Calculated properties

compound	space group	system	theory	result
Mg5HgS4Se2	P3m1	-1.5% biaxial strain in the (11-20) plane	HSE	unit-cell edge length a 4.092 Å; cell parameter along the c axis 19.56 Å; crystallographic density D<sub>x</sub> 3.506 g/cm3; ⟨d<sub>NN</sub>⟩ 2.464 Å; shortest Hg–X distance (X in the first shell) 2.535 Å; distance from Hg to its farthest first-shell neighbor 2.662 Å
C14H12CoN2O10	P-1	-	r2SCAN+rVV10	distance from Co to its farthest first-shell neighbor 2.101 Å